PBE+D3(BJ) predicts that Ga2TeSe (space group P-6m2) (-3% uniaxial strain along [1-100]) has an average lateral strain of 0.744 %.
DFT (r2SCAN) gives Ti9Nb (space group P-6m2) (+3% axial strain in the [0001] direction) an average lateral strain of -0.812 %.
PBE+D3(BJ) gives Sb2Se2Te (space group R-3m) (-1% axial strain in the [1-100] direction) an average lateral strain of 0.337 %.
DFT-LDA gives Hf2CN (space group R-3m) (+1% axial strain in the [0001] direction) an average lateral strain of -0.232 %.
DFT (PBE) predicts that delta-tungsten mononitride (+3.6% axial strain in the [1-100] direction) has an average lateral strain of -0.832 %.
DFT (PBEsol) predicts that Ni2Ge (space group P63/mmc) (+1% uniaxial strain along [0001]) has an average lateral strain of -0.214 %.
DFT (PBEsol) gives NbRuCoAl (space group P4mm) (-1% axial strain in the [001] direction) an average lateral strain of 0.315 %.
DFT (PBEsol) predicts that Ga2AlP3 (space group P3m1) (+2.4% axial strain in the [1-100] direction) has an average lateral strain of -0.561 %.